At the r²SCAN on r²SCAN+rVV10 geometries level, an N atom (in C6H19N2Si, which has no bond to the surface; bonded to 2 C and Si) of reacted SiMe2(NMe2)2 (turned into C6H19N2Si (with H from the slab, with no bond to the surface)) on TiN(111) slab capped by a complete O plane in place of the next N plane, with one O–H bond per three capping O atoms (coverage 1.08 per nm²) (remark: an idealized termination; other products may be lower) shows an initial-state Bader charge of N (no core hole) of -1.58 e. At the r²SCAN on r²SCAN+rVV10 geometries level, an N atom (bonded to H and 2 Si) of gaseous hexamethyldisilazane (SiMe3(NHSiMe3)) (isolated molecule) shows an initial-state Bader charge of N (no core hole) of -1.98 e and a Bader charge on N in the core-hole state, including the charge of the hole of -1.55 e.